DFT results

[PBEsol] AgTaO₃ [R3̄c]: mean electron effective mass = 0.45 electron masses
[LDA] HfZrTi2Ge4 [Pmm2], 2 + 2 superlattice: density of states within about 0.4 eV of the Fermi level = 0.501 states/eV per atom
[HSEsol] CdBr2, sheet: theoretical band gap = 4.47 eV
[rev-vdW-DF2] SnGe₃Te₂Se₂ [Pm]: density = 5.733 g/cm³, mean distance to the nearest neighbour = 2.685 Å, lattice constant a = 4.639 Å, lattice constant b = 4.089 Å, lattice constant c = 11.45 Å, β of the conventional cell = 90.12 °
[PBEsol+D3] SnSSe, 2D sheet, two layers, turned 180°, Se over Se (remark: doubtful): ionization potential = 6.30 eV
[PBE] HfSe₂, 2D sheet: electron affinity = 4.95 eV
[HSE06] cubic Ag₂O [Pn3̄m]: theoretical band gap = 1.10 eV [experiment: band gap 1.2 eV (300 K)]
[PBE] LaYNi₂C₄ [Pmm2], 2 + 2 superlattice: volume = 13.2 Å³ per atom